Computed values

Q: What does BEEF-vdW give for a neutral Ag interstitial (Ag$_{\mathrm{i}}$) in BaAg$_{12}$ (space group C2/m) (26 atoms/cell)?
A: The near-Fermi-level density of states (DOS, window half-width ≈ 0.4 eV) is 0.286 states/eV per atom.

Task: estimate the rVV10 result for a substitutional Hf impurity at the Ti site (HfTi) in TiNi$_2$Te$_3$ (space group P2$_1$/m) (1 out of 4).
Answer: near-Fermi-level density of states (DOS, window half-width ≈ 0.4 eV) 0.848 states/eV per atom

Task: estimate the MS-PBEl result for W$_2$RuCuAl$_4$ (space group Pmm2).
Answer: near-Fermi-level density of states (DOS, window half-width ≈ 0.4 eV) 0.515 states/eV per atom

Q: What does optPBE-vdW give for Ni substituting for Pd in PdAu7 (space group Fm-3m) (1 in 4)?
A: The near-Fermi-level density of states (DOS, window half-width ≈ 0.4 eV) is 0.371 states/eV per atom.